Simulation summary

Within r2SCAN+U+rVV10, CsAgCuCl4 [P21/m] is found to have a field gradient Vzz (Cu) of 19.8 ×10²¹ V/m², a field gradient's asymmetry (Cu) of 0.47, a quadrupole coupling size (Cu) of 106 MHz and a highest NQR line (Cu) of 54.6 MHz.